{"compound": "BiPSe3", "space_group": "R3m", "system": "pressurized to 3 GPa", "method": "rVV10", "lowest optical phonon at the zone centre (negative if imaginary) [cm⁻¹]": -64.70}
{"compound": "HInS2", "space_group": "R3m", "method": "DFT (PBEsol)", "lowest optical phonon at the zone centre (negative if imaginary) [cm⁻¹]": 159.0, "mean electronic relative permittivity": 5.877, "long-wavelength refractive index (mean over directions)": 2.424, "birefringence (extraordinary less ordinary index)": 0.020}
{"compound": "Hf2MoIn", "space_group": "P4/mmm", "method": "DFT (PBEsol)", "lowest optical phonon at the zone centre (negative if imaginary) [cm⁻¹]": 92.25}
{"compound": "L12 NbRu3", "space_group": "Pm-3m", "system": "uniaxial strain ε = +1% along [001]", "method": "DFT (PBEsol)", "lowest optical phonon at the zone centre (negative if imaginary) [cm⁻¹]": 141.3}